Calculated properties

According to DFT (r2SCAN), GaSc5N6 (space group P2/m) has a frequency of the lowest Γ-point optical mode (negative values denote imaginary frequencies) of 92.21 cm-1. As measured, PtSe2 (1T, P-3m1) has a band gap of 0.62 eV (film, bilayer, scanning tunneling spectroscopy). According to r2SCAN+SOC, 1T-platinum diselenide has a calculated band gap of 0.00 eV. According to HSE12, CuNi3N (space group Pm-3m) has a frequency of the lowest Γ-point optical mode (negative values denote imaginary frequencies) of 46.24 cm-1. According to HISS, AlRh2Cd (space group Fm-3m) has a bulk modulus of 193 GPa. According to PET-OMat-S (machine-learned potential), Zn2MgP2 (space group P-3m1) has a bulk modulus of 68 GPa. According to hybrid DFT (HSE06), Pd5FeCo2 (space group I4/mmm) has a magnetization M of 1.20 μ_B/atom. According to HSEsol, AuBaSi2P3 (space group P21/m) has a calculated smallest direct gap of 1.950 eV. According to DFT-PBEsol, Pt2SrBaO6 (space group Amm2) has a formation energy from the elements of -1.56 eV per atom. According to DFT-PBEsol, ZnMg3O4 (space group C2/m) (-0.75% (100) biaxial strain) has a cell volume per atom of 9.3 Å³/atom. At the hybrid DFT (HSE06) level, Al2Zn4Mg (space group C2/m) shows a calculated band gap of 0.00 eV. At the DFT (LDA) level, Mg2Pb2S3Se (space group R-3m) (remark: doubtful: the cell isn't fully relaxed) shows a directional harmonic mean hole mass ⟨1/mh*⟩⁻¹ of 0.297 m_0. At the DFT-PBEsol level, CdHg2SSe2 (space group Cmc21) shows a frequency of the lowest Γ-point optical mode (negative values denote imaginary frequencies) of 22.45 cm-1, a κl,avg (300 K) of 0.861 W m⁻¹ K⁻¹ and an average lattice thermal conductivity of the isotopically pure crystal at 300 K of 0.864 W m⁻¹ K⁻¹. At the hybrid DFT (HSE06) level, Cu6BSn2 (space group Fm-3m) shows a frequency of the lowest Γ-point optical mode (negative values denote imaginary frequencies) of 53.22 cm-1. At the DFT-PBEsol level, Pb3Cd2S3Se2 (space group Imm2) shows a formation energy from the elements of -0.39 eV per atom. According to hybrid DFT (HSE06), Na2ScAsS4 (space group P2/m) has a formation energy from the elements of -1.25 eV per atom. According to hybrid DFT (HSE06), In3Al2Sb2As3 (space group R3m) has a cell volume per atom of 28.7 Å³/atom. At the DFT-PBEsol level, AlGaB2P4 (space group Amm2) shows a cell volume per atom of 15.6 Å³/atom. At the SCAN level, Mg3HgTe4 (space group Cmmm) shows an average DOS within approximately ±0.2 eV of the Fermi level of 0.257 states/eV per atom. At the HSE03 level, SnOsNbLi (space group F-43m) shows a cell volume per atom of 15.7 Å³/atom. According to MACE-MPA-0 (machine-learned potential), AlNiGe (space group P4/nmm) (remark: without LO-TO splitting) has a highest optical phonon frequency at Γ of 317 cm-1. At the DFT-PBEsol level, RuMo3 (space group Immm) shows an average DOS within approximately ±0.2 eV of the Fermi level of 0.940 states/eV per atom and an avg. Fermi velocity vF of 4.262 10⁵ m/s. According to OFR2, Nb4Ti (space group R-3m) has a cell volume per atom of 17.5 Å³/atom. At the DFT-PBEsol level, Cu3AgRu2 (space group Amm2) (under 6 GPa) shows a cell volume per atom of 12.8 Å³/atom. At the WC level, AlPdTi (space group P63/mmc) (-1% (0001) biaxial strain) shows an average DOS within approximately ±0.2 eV of the Fermi level of 0.778 states/eV per atom. At the CAM-B3LYP+SOC level, Ge5S2Se3 (space group I4/mmm) (remark: doubtful: this method may have relaxed the cell to another structure than the given one) shows a cell volume per atom of 24.3 Å³/atom. At the DFT (r2SCAN) level, stannite Cu2CdSnS4 (space group I-42m) (+1.2% uniaxial strain along [001]) shows a cell volume per atom of 21.2 Å³/atom. At the MACE-MPA-0 (machine-learned potential) level, GaInAg2TeSe3 (space group P1) shows a Voigt–Reuss–Hill shear modulus of 13.37 GPa, a modulus of elasticity (Hill average) of 36.14 GPa, a Γ-point frequency of the computational cell's topmost phonon branch of 206.3 cm-1, a ΔH_mix relative to Ag2In2TeSe3 (C2) and Ag2Ga2TeSe3 (C2) of -1.887 meV/atom, a Voigt-Reuss-Hill Poisson ratio ν_VRH of 0.351 and a polycrystalline longitudinal sound velocity of 3.258 km/s. At the DFT-PBEsol level, Ag3Pt2 (space group Immm) shows a formation energy from the elements of 0.04 eV per atom. According to DFT-PBEsol, TaSi (space group P-6m2) has a ρ0λ within the basal plane of 10.05 10⁻¹⁶ Ω m² and a c-axis resistivity scaling figure of merit (ρ0λ) of 14.95 10⁻¹⁶ Ω m². According to DFT-PBEsol, Pt2RhCu3 (space group P4/mmm) has a cell volume per atom of 13.1 Å³/atom. According to DFT-PBEsol, WMo3Nb6 (space group Amm2) has a bulk modulus of 224 GPa. At the RPA@r2SCAN level, ZnZr2 (space group I4/mmm) (remark: doubtful: it includes the strain energy of another functional's geometry) shows a formation energy from the elements of -0.18 eV per atom.